First-principles data

PbHgS (P2₁/m) by r2SCAN+rVV10 -> net magnetization 0.0 Bohr magnetons per atom
Ag₂BeGeS₄ (I-4) by r2SCAN -> net magnetization 0.0 Bohr magnetons per atom
K₂SrSnSe₄ (I-42m) by HSE06+D3 -> net magnetization 0.0 Bohr magnetons per atom
Ca₇CoNb₈F₄₈ (P-1) by r2SCAN (remark: the magnetic order is undecided) -> net magnetization 0.1 Bohr magnetons per atom
Pt₈(SO₄)₇(SeO₄) (C2) by HSE06 -> net magnetization 0.0 Bohr magnetons per atom
KTlSbF₅ (Cmcm) by r2SCAN -> net magnetization 0.0 Bohr magnetons per atom
Y₅GeTe₅ (C2/m) by r2SCAN+rVV10 -> net magnetization 0.0 Bohr magnetons per atom
CrICl₂ (C2/m) by r2SCAN+U+rVV10 -> net magnetization 0.0 Bohr magnetons per atom
MgCd₂ZnTe₄ (I-4) by HSEsol -> net magnetization 0.0 Bohr magnetons per atom
BaCa₇Sn₁₆O₄₀ (Fmm2) by HSE06 -> net magnetization 0.0 Bohr magnetons per atom
Zn15Be16SnTe32 (I-4m2) by HSE06 -> net magnetization 0.0 Bohr magnetons per atom
Ag₂GeTeS₂ (Imm2) by r2SCAN+rVV10 -> net magnetization 0.0 Bohr magnetons per atom
Bi₂Sn₂Te₅ (P-3m1) by HSE06+D3 -> net magnetization 0.0 Bohr magnetons per atom
Ti₇Sn₃O₂₀ (Cmmm) by r2SCAN -> net magnetization 0.0 Bohr magnetons per atom
Sc2GeSe (I41/amd) by r2SCAN+rVV10 -> net magnetization 0.0 Bohr magnetons per atom
Rh7Sn3 (C2/m) by r2SCAN -> net magnetization 0.0 Bohr magnetons per atom
CuZn₂GaTe₄ (I-4) by r2SCAN+rVV10 -> net magnetization 0.0 Bohr magnetons per atom
Sc₆Ni₂Ge (Immm) by r2SCAN -> net magnetization 0.0 Bohr magnetons per atom
delafossite copper(I) gallium oxide by r2SCANh -> net magnetization 0.0 Bohr magnetons per atom
Si₃₁O₆₀(AsO₄) (C2) by r2SCAN (remark: the magnetic order is undecided) -> net magnetization 0.0 Bohr magnetons per atom
Al₁₅Sn₈MoO₃₂ (P1) by r2SCAN (remark: the magnetic order is undecided) -> net magnetization 0.0 Bohr magnetons per atom
K₂Mo₃O₁₀ (dipotassium trimolybdate) (C2/c) by r2SCAN -> net magnetization 0.0 Bohr magnetons per atom
BaNi2Sn2 (P4/nmm) by r2SCAN+rVV10 -> net magnetization 0.0 Bohr magnetons per atom
CaAuAl (Pnma) by r2SCAN -> net magnetization 0.0 Bohr magnetons per atom
Zn3Al2Te6 (R3) by r2SCAN+rVV10 -> net magnetization 0.0 Bohr magnetons per atom
CrSeCl (Pmmn) by r2SCAN+rVV10 (remark: the magnetic order is undecided) -> net magnetization 1.0 Bohr magnetons per atom
RbGaTe₂ (I4/mcm) by r2SCAN+rVV10 -> net magnetization 0.0 Bohr magnetons per atom
La2S3 (Pnma) by r2SCAN -> net magnetization 0.0 Bohr magnetons per atom
Ga2Ti2O7 (P21/c) by r2SCAN -> net magnetization 0.0 Bohr magnetons per atom
Sc₃Ge (P4₂/n) by r2SCAN+rVV10 (remark: the magnetic order is undecided) -> net magnetization 0.4 Bohr magnetons per atom
MnBe₁₆Sn₇Ge₈As₃₂ (P-4) by r2SCAN -> net magnetization 0.0 Bohr magnetons per atom
WB₂₆N₂₇ (Cm) by r2SCAN (remark: the magnetic order is undecided) -> net magnetization 0.0 Bohr magnetons per atom